Compound & Symmetry & System & Theory & Remark & Result \\
\hline
cubic Cu & Fm-3m & freestanding 0.51 nm (110) film, number of atomic layers N = 4 & r2SCAN & this method missed its lab check on elements' work functions & Φ 4.43 eV \\
NH2 adsorbed on Al/Sc-terminated Al3Sc(111) & - & 1.16 nm² surface supercell & rev-vdW-DF2 & - & work function for an areal density of 6.9 adsorbates per nm² 2.71 eV; mean Bader partial charge summed over each adsorbate, at 6.9 adsorbates per square nanometer -0.83 e; work function for an areal density of 8.6 adsorbates per nm² 2.51 eV; mean Bader partial charge summed over each adsorbate, at 8.6 adsorbates per square nanometer -0.83 e; work function for an areal density of 10.3 adsorbates per nm² 2.36 eV; mean Bader partial charge summed over each adsorbate, at 10.3 adsorbates per square nanometer -0.83 e \\
COD overlayer on Pt(111) & - & 1.69 nm² cell, cod: 1,5-cyclooctadiene & rev-vdW-DF2 & lies above a mixture of thinner and denser layers in rev-vdW-DF2 & work function for an areal density of 2.4 adsorbates per nm² 4.41 eV; mean Bader partial charge summed over each adsorbate, at 2.4 adsorbates per square nanometer 0.02 e \\
cubic TiN & Fm-3m & freestanding NW (wire axis ∥ [110], D = 0.57 nm), 8 atoms per unit cell, composition Ti4N4 & PBEsol on rescaled r2SCAN geometries & this method missed its lab check on elements' work functions; counted from a Fermi level inside its gap & Φ 3.74 eV \\